* dried non-crystalline SiO$_2$ featuring exposed, strained Si sites and free OH groups at an areal density of 1.4 nm⁻², reaction Ge2H6 → GeH3* + GeH3* (opening one of the surface's Si-O bonds), 1.45 nm² cell: HSE06-D3(BJ)//r2SCAN+rVV10 (remark: r2SCAN+rVV10 missed its lab check on barriers; one patch of a glass that a learned potential made; the slab has a lower form) activation barrier (from the adsorbed state) 1.38 eV, transition-state energy (relative to the separated reactants) 0.69 eV
* otherwise saturated H/Si(001)-(2×1) surface, reaction Si3H8(g) → Si3H7* + H* (dissociative adsorption) at the two atoms of one dimer (bare Si and bare Si), 2.36 nm² cell: HSE06-D3(BJ)//r2SCAN+rVV10 with a ωB97M-V cluster correction (remark: r2SCAN+rVV10 missed its lab check on barriers) activation barrier (from the adsorbed state) 0.19 eV, transition-state energy (relative to the separated reactants) -0.57 eV, reverse barrier 2.21 eV, overall barrier (largest rise from any state to a later one) 0.19 eV
* a-Al$_2$O$_3$ slab with 7.2 surface OH per nm², reaction O-H* + WF6 → O-WF5* + HF at a full inhibitor layer of (dimethylamino)trimethylsilane (bound by SiMe3(NMe2) + H* → SiC3H9* + C2H7N; 2.7 per nm²), 1.11 nm² cell: rev-vdW-DF2//r2SCAN+rVV10 (remark: not checked against measurements; one patch of a glass that a learned potential made; the slab has a lower form) activation barrier (from the adsorbed state) 1.48 eV
* Si$_{0.5}$Ge$_{0.5}$(100)-(2×1):F (one F per dimer atom), etch step (*Ge)2(*GeF)SiF + HF(g) → (*Ge)(*GeF)SiF2 + *GeH (HF breaking the Si-Ge back bond), at the Si that starts bonded to F at 1.59, Ge at 2.38, Ge at 2.38 and Ge at 2.46 Å, whose 2.38 Å bond breaks, 1.22 nm² cell: rev-vdW-DF2//r2SCAN+rVV10 (remark: r2SCAN+rVV10 missed its lab check on barriers; one random arrangement of the alloy) activation barrier (from the adsorbed state) 1.48 eV, transition-state energy (relative to the separated reactants) 0.97 eV, reverse barrier 1.62 eV
* amorphous Si$_3$N$_4$ with 4.3×10¹⁴ cm⁻² NH$_2$ and 4.3×10¹⁴ cm⁻² NH, reaction NH2* + ethanedithiol → C2H5S2* + NH3 (ethanedithiol = 1,2-ethanedithiol), 1.16 nm² cell: r2SCAN+rVV10 (remark: this method missed its lab check on barriers; a higher saddle may lie on the way; its edge-sharing tetrahedra may be unusually reactive; one patch of a glass that a learned potential made; the saddle covers only part of the step; the slab has a lower form) activation barrier (from the adsorbed state) 0.92 eV, transition-state energy (relative to the separated reactants) 0.12 eV
* clean W(110), reaction SiH(NMe2)3 → SiH(NMe2)2* + NMe2* (SiH(NMe2)3 = tris(dimethylamino)silane), 1.13 nm² cell: rev-vdW-DF2//r2SCAN+rVV10 (remark: r2SCAN+rVV10 missed its lab check on barriers) activation barrier (from the adsorbed state) 0.17 eV, transition-state energy (relative to the separated reactants) -1.73 eV
* H-covered 2×2 GaP(001) surface, reaction PH3(g) + H* → PH2* + H2(g) (exchange with a surface group; the molecule's H atom bonds to the surface group's H atom, and the rest of the molecule stays on the surface) at a surface P atom, one H on each dimer, 1.18 nm² cell: r2SCAN+rVV10 (remark: not checked against measurements) activation barrier (from the adsorbed state) 1.95 eV, transition-state energy (relative to the separated reactants) 1.64 eV, reverse barrier (from the adsorbed products) 1.29 eV, overall barrier (largest rise from any state to a later one, desorption included) 1.95 eV
* fluorinated monoclinic HfO2(-111), with 18.3 F per nm², ligand transfer F* + Sn(acac)2 → acac* + SnF(acac), which hands acac to a top Hf atom (originally bonded to 5 F and 3 O), 1.31 nm² cell: r2SCAN+rVV10 (remark: this method missed its lab check on barriers; a lower path may exist; crowded by its periodic images; the starting site has a lower form; the surface is metastable, as it has a lower form) activation barrier (from the adsorbed state) 0.25 eV, transition-state energy (relative to the separated reactants) -0.58 eV, reverse barrier (from the adsorbed products) 1.39 eV